Task: estimate the DFT (LDA) result for At2I (#5).
Answer: electron effective mass m* 0.77 m_e

Q: What does DFT-r2SCAN give for GaInMg2 (#123)?
A: The V/N is 20.6 Å³ per atom.

Task: estimate the DFT-r2SCAN result for Pb6S3Se2 (#5).
Answer: volumetric mass density 7.816 g/cm3, mean nearest-neighbor separation 2.959 Å, unit-cell edge length a 7.303 Å, lattice constant b 12.56 Å, unit cell dimension c 7.352 Å and cell angle beta (conventional cell) 109.4 °

In experiments on GaTe (C2/m), the formation enthalpy is -78 kJ/mol (298 K, calorimetry).
Task: estimate the vdW-DF-C09 result for GaTe (#42).
Answer: formation enthalpy -0.32 eV/atom

Task: estimate the DFT-HSE06 result for FeRbS2 (#15).
Answer: average of the 2 shortest interatomic distances from the S site 2.256 Å

Task: estimate the DFT-PBEsol result for Al5NiSc3 (#189) (cell parameters taken from La3NiAl5).
Answer: DOS within ~0.2 eV of EF 0.454 states/eV per atom

Task: estimate the DFT-PBEsol result for CsNbO3 (#160) (remark: without LO-TO splitting).
Answer: top zone-centre optical mode 637 cm^-1

Q: What does r2SCAN+rVV10+SOC give for MoSe6W (#12)?
A: The formation enthalpy is -0.26 eV/atom.